1. SiMeCl3 adsorbed on bare Mo(110), molecular adsorbate, areal density 0.89 nm⁻²: r²SCAN+rVV10 (remark: at best metastable, as a reacted form is lower in r2SCAN+rVV10) shortest bond from adsorbate Cl to surface Mo 2.72 Å, largest change in Si-Cl bond length on adsorption 0.037 Å, largest change in Si-C bond length on adsorption -0.009 Å, largest change in C-H bond length on adsorption 0.006 Å